In5Ga2 in Ibam by r2SCAN => average interband ε2 from 800 to 2500 nm 109.7, mean absorption cross section per unit volume of a small sphere in water at wavelengths from 700 to 1350 nm 0.9 μm² per μm³, mean absorption cross section per unit volume of a small sphere in water at wavelengths from 400 to 700 nm 3.7 μm² per μm³
RuIr3O8 in Immm by r2SCAN => average interband ε2 from 800 to 2500 nm 15.5, mean absorption cross section per unit volume of a small sphere in water at wavelengths from 700 to 1350 nm 14.3 μm² per μm³, mean absorption cross section per unit volume of a small sphere in water at wavelengths from 400 to 700 nm 17.1 μm² per μm³
Ti2InN MAX phase by r2SCAN => average interband ε2 from 800 to 2500 nm 29.1, mean absorption cross section per unit volume of a small sphere in water at wavelengths from 700 to 1350 nm 4.8 μm² per μm³, mean absorption cross section per unit volume of a small sphere in water at wavelengths from 400 to 700 nm 14.9 μm² per μm³
TiVRe2 in Fm-3m by r2SCAN => average interband ε2 from 800 to 2500 nm 29.5, mean absorption cross section per unit volume of a small sphere in water at wavelengths from 700 to 1350 nm 4.3 μm² per μm³, mean absorption cross section per unit volume of a small sphere in water at wavelengths from 400 to 700 nm 10.7 μm² per μm³
Ni2V8O15 in C2/c by r2SCAN => average interband ε2 from 800 to 2500 nm 12.8, mean absorption cross section per unit volume of a small sphere in water at wavelengths from 700 to 1350 nm 14.4 μm² per μm³, mean absorption cross section per unit volume of a small sphere in water at wavelengths from 400 to 700 nm 10.5 μm² per μm³
Ho3Zr2Al4 in P63/mcm by r2SCAN => average interband ε2 from 800 to 2500 nm 43.9, mean absorption cross section per unit volume of a small sphere in water at wavelengths from 700 to 1350 nm 5.1 μm² per μm³, mean absorption cross section per unit volume of a small sphere in water at wavelengths from 400 to 700 nm 19.4 μm² per μm³
CaPtSi in P213 by r2SCAN => average interband ε2 from 800 to 2500 nm 24.9, mean absorption cross section per unit volume of a small sphere in water at wavelengths from 700 to 1350 nm 5.5 μm² per μm³, mean absorption cross section per unit volume of a small sphere in water at wavelengths from 400 to 700 nm 17.4 μm² per μm³
La4BiTe3 in Pm-3m by r2SCAN => average interband ε2 from 800 to 2500 nm 2.4, mean absorption cross section per unit volume of a small sphere in water at wavelengths from 700 to 1350 nm 19.4 μm² per μm³, mean absorption cross section per unit volume of a small sphere in water at wavelengths from 400 to 700 nm 13.9 μm² per μm³
Sc4Si7 in Fmm2 by r2SCAN => average interband ε2 from 800 to 2500 nm 46.1, mean absorption cross section per unit volume of a small sphere in water at wavelengths from 700 to 1350 nm 4.1 μm² per μm³, mean absorption cross section per unit volume of a small sphere in water at wavelengths from 400 to 700 nm 13.2 μm² per μm³
MgIn in Fd-3m by r2SCAN => average interband ε2 from 800 to 2500 nm 48.5, mean absorption cross section per unit volume of a small sphere in water at wavelengths from 700 to 1350 nm 1.2 μm² per μm³, mean absorption cross section per unit volume of a small sphere in water at wavelengths from 400 to 700 nm 5.8 μm² per μm³
Zn2GaAl3 in P-3m1 by r2SCAN => average interband ε2 from 800 to 2500 nm 70.3, mean absorption cross section per unit volume of a small sphere in water at wavelengths from 700 to 1350 nm 1.0 μm² per μm³, mean absorption cross section per unit volume of a small sphere in water at wavelengths from 400 to 700 nm 2.8 μm² per μm³
Ca2Pd2Sn in C2/c by r2SCAN => average interband ε2 from 800 to 2500 nm 25.9, mean absorption cross section per unit volume of a small sphere in water at wavelengths from 700 to 1350 nm 5.8 μm² per μm³, mean absorption cross section per unit volume of a small sphere in water at wavelengths from 400 to 700 nm 28.1 μm² per μm³